Calculated properties

An O atom (bonded to 1 In and 3 Zn; 2.98 Å from the defect) at an O vacancy (charge +2; the missing O was bonded to 1 Ga and 2 Zn; nearest metals Zn at 2.0 Å, Zn at 2.0 Å, Ga at 2.6 Å, Ga at 2.9 Å and In at 3.7 Å) in non-crystalline InGaZnO$_{4}$ was studied in HSE06 on r2SCAN geometries (remark: such values missed their lab check; a learned potential made the glass; includes a lasting rearrangement of the glass), where its ¹⁷O QCC (C_Q) equals -3.14 MHz.

An O atom (bonded to 1 In, 1 Ga and 2 Zn; 2.48 Å from the defect) at an O vacancy holding two H (charge 0; as two H on metals; the missing O was bonded to 2 In and 2 Ga; nearest metals Ga at 1.7 Å, Ga at 2.2 Å, In at 2.4 Å, In at 2.4 Å and Zn at 3.6 Å) in a-InGaZnO (In:Ga:Zn = 4:2:3) was studied in LAK on r2SCAN geometries (remark: such values missed their lab check; a learned potential made the glass), where its ¹⁷O QCC (C_Q) equals 4.16 MHz.

Within LAK on r2SCAN geometries, an O atom (bonded to 3 In and 1 Zn at 2.02 to 2.26 Å) (the 2nd highest in coupling of 3 such) in amorphous In-Ga-Zn oxide (In:Ga:Zn = 3:1:2) (defect-free, quenched sample 4) (remark: such values missed their lab check; a learned potential made the glass) is found to have a ¹⁷O QCC (C_Q) of 1.09 MHz.